Simulation summary

bare α-Al2O3(0001), F atom (bonded to W; one of 4 alike) of intact adsorbed WF6, coverage 0.73 per nm²
functional: PBEsol ΔSCF on r2SCAN+rVV10 geometries
remark: its lab check passed, but had no case like this; partly dissociated, with a bond stretched by over 18%; at best metastable, as a reacted form is lower; a bond of the surface opens; less sure, as electrons probably drifted into a level that the hole pulls down
F 1s core-level binding energy (CLBE, from the surface's pre-adsorption vacuum level, aligned to one measured peak): 690.60 eV

amorphous In-Ga-Zn oxide (In:Ga:Zn = 1:1:4), Zn atom (with a share of the trapped electrons; neighbours O at 2.03, 2.03 and 2.04 Å; nearest metal Zn at 2.67 Å; 1.66 Å from the defect) at an O vacancy holding one H (charge -1; as H on metal; the missing O was bonded to 1 Ga and 2 Zn; nearest metals Zn at 1.6 Å, Zn at 1.7 Å, Zn at 2.1 Å, Zn at 2.2 Å and Zn at 3.3 Å)
functional: r²SCAN
remark: not checked against measurements; a learned potential made the glass; it may ionize in a larger cell; metals trap two of the electrons, and in HSE06 such forms are almost never as stable as charge +1; includes a lasting rearrangement of the glass; without the cell's charged background, about 0.2 eV higher per unit of positive charge; with the core hole its sign may differ
initial-state chemical shift of the Zn 1s binding energy from its mean in the defect-free film: 0.66 eV
Zn 1s BE shift (initial state only, same atom, defective minus pristine): 0.71 eV

wurtzite ZnO (space group P6_3mc), Ca_Zn, neutral
functional: HSE
smallest eigenvalue of the on-site force-constant matrix of Ca: 10.8 eV/Å²
intermediate principal value of the onsite force-constant tensor Φ_ii of the calcium atom: 13.2 eV/Å²
on-site spring constant k_max of calcium in the direction of greatest stiffness: 13.2 eV/Å²

Al (space group Fm-3m), Ti on one Al site paired with F displaced from the center of a second, vacant Al site, 108-site supercell, 4.34 Å apart, on lattice sites 4.88 Å apart, sharing 1 host neighbour, F beside 3 Al
functional: r²SCAN
excess relaxation volume of the pair over the two separated defects combined: 0.5 Å³
maximum host-atom displacement: 0.17 Å
q_Bader(Ti): 0.92 e
minimum Ti-Al distance: 2.71 Å
off-centre shift of titanium relative to its lattice site: 0.02 Å
q_Bader(F): -1.05 e

gas-phase reaction MoF6 + H2 → MoHF5 + HF
functional: ωB97M-V//PBE0-D3(BJ)
remark: not checked against measurements
Δ‡H (one step, 298 K, from separated reactants): 168.8 kJ mol⁻¹
activation Gibbs energy ΔG‡ at 298 K and 1 bar for a single step, with separated reactants as the zero of energy: 199 kJ mol⁻¹
activation Gibbs energy ΔG‡ at 500 K and 1 bar for a single step, with separated reactants as the zero of energy: 221 kJ mol⁻¹
activation Gibbs energy ΔG‡ at 700 K and 1 bar for a single step, with separated reactants as the zero of energy: 244 kJ mol⁻¹

T′-La2PdO4 (space group I4/mmm), r2SCAN structure
functional: r2SCAN + Boltzmann transport with a constant mean free path
remark: not checked against measurements; it has a gap, or nearly one, in some functional, so may be no metal
transverse orbital magnetoresistance Δρ/ρ at Bλ = 100 T nm (averaged over three axes): 1.4 %
transverse orbital magnetoresistance Δρ/ρ at Bλ = 1000 T nm (averaged over three axes): 42 %
orbital Δρ_∥/ρ_0 averaged over three axes at Bℓ = 100 T·nm: 0.77 %
orbital Δρ_∥/ρ_0 averaged over three axes at Bℓ = 1000 T·nm: 8.0 %

splitting of the Si–O linkage of Si(NH2)2(OH)-OSiH3 (a molecular model of silicon oxynitride) by a molecule of HF in aqueous media, 3 further explicit waters, etchant at 1 mol/L, associative path
functional: r2SCAN-D4/SMD//B3LYP-D4
remark: this method missed its lab check
free energy of adduct intermediate IM3 with respect to the isolated reactants at 25 °C: -57.9 kJ mol⁻¹
free energy ΔG at 25 °C of transition state 4 (formation of the Si-F bond) relative to the free reactants: -22.0 kJ mol⁻¹
free energy of the adduct INT4 relative to the isolated reactants at 25 °C: -74.6 kJ mol⁻¹
relative free energy ΔG of the Si–O bond-breaking transition state TS5 at 25 °C (separated reactants taken as zero): -10.5 kJ mol⁻¹
ΔG of the product complex vs. separated reactants (25 °C): -53.3 kJ mol⁻¹

H3PO4-assisted hydrolysis of the Si–N bond in the SiBN cluster model Si(OH)3-NHBH2 in aqueous solution, 3 further explicit waters, etchant at 1 mol/L, direct path with no adduct
functional: PBE0-D3(BJ)/SMD//B3LYP-D4
remark: this method missed its lab check; the change with temperature is unreliable; ωB97M-V's Si-N barriers are far below those from measured etch rates
log10 of the Eyring rate constant per bond (s⁻¹) at 80 °C and 1 M etchant: -3.0
log10 of the Eyring rate constant per bond (s⁻¹) at 160 °C and 1 M etchant: -1.8

rutile GeO2 (space group P42/mnm), N on O's site, charge +2, spin 1/2, about C1 symmetry, nucleus: N with 1 O at 1.41 Å and 2 Ge at 1.86 to 2.04 Å, part of the defect and with the most spin
functional: PBEsol on HSE06 geometries
remark: this charge is never the stable one
¹⁴N Fermi contact hyperfine constant: 29.5 MHz
axial part b of the ¹⁴N hyperfine interaction (A∥ = a_iso + 2b): 36.2 MHz
¹⁴N quadrupole coupling constant e²qQ/h: -4.34 MHz
atomic spin population (Voronoi partitioning): 0.674 electrons

polar orthorhombic (Pca2_1) Hf0.5Zr0.5O2, Gd on 6.25% of cation sites, Ce on 3.12% of cation sites, compensating O vacancies on 1.56% of O sites, stress-free, one quasi-random Zr15Hf14Gd2CeO63 cell, uniform polarization reversal with oxygen crossing the cation planes, through Pbcm
functional: GGA-PBEsol
remark: not checked against measurements
switching barrier E_b: 143.0 meV per formula unit
energy difference between the reversed and initial states at fixed dopant positions: 17.6 meV per formula unit
switched charge density along c divided by two (P_s): 67.9 μC/cm²

clean ruthenium (0001) surface, tricarbonyl(2,3-dimethylbutadiene)ruthenium adsorbed on a full inhibitor layer of ethanol (bound by EtOH → C2H5O* + ½ H2; 5.7 per nm²), less one molecule per cell,, 1.57 nm² cell, gas at 10 Pa
functional: transition-state theory on optB88-vdW//r2SCAN+rVV10
remark: not checked against measurements; it binds more strongly between the inhibitors; with estimated vibrations
log10 of the equilibrium fractional coverage by the intact molecule at 250 °C, ignoring reactions: -10.1

(-111) face of monoclinic-phase HfO2 hydroxylated to 2.3 terminal and 2.3 bridging OH nm⁻² with 2.3 coadsorbed H2O nm⁻², C atom (in C2H3O2; bonded to 3 H and C) of reacted acetic acid (split into C2H3O2 (on Hf) and H (on O)), coverage 0.76 per nm²
functional: r2SCAN+rVV10
remark: other products may be lower
bond distance R(C–H): 1.09 Å
interatomic distance between bonded C atoms: 1.50 Å
vertical distance above the highest heavy atom of the adsorbate-free surface: 2.4 Å